formula, space group, system, functional, result
Cr₁₆Ti₃V₅, P4̄3m, -, DFT-PBEsol, density of states within about 0.4 eV of the Fermi energy 0.988 states/eV per atom; formation energy referenced to the Fd3̄m phases of TiCr₂ and VCr₂ -8.262 meV/atom
Co₁₂Mo₂TaW, P6̄m2, "rhenium incorporated on the molybdenum sublattice, 1 in every 6 substituted", DFT-r2SCAN, density of states within about 0.4 eV of the Fermi energy 0.659 states/eV per atom; spin polarization near the Fermi level -4.36 %; total spin moment per cell 20.19 μB; largest on-site spin moment 0.834 μB
MgNbGa2, P4/mmm, "Zn substituting for Mg, 1 in 8", DFT-PBEsol, density of states within about 0.4 eV of the Fermi energy 0.559 states/eV per atom
PtSc₆Se₂, P6̄2m, "neutral selenium self-interstitial, simulation box of 27 atoms", optB88-vdW, density of states within about 0.4 eV of the Fermi energy 0.887 states/eV per atom